Simulation summary

According to DFT-PBEsol, HfZr₂Ru₃ (space group P3̄m1) has a volume of 16.7 Å³/atom.
At the DFT-r2SCAN level, InGa₂P₂Sb (space group Cm) shows a volume of 24.6 Å³/atom.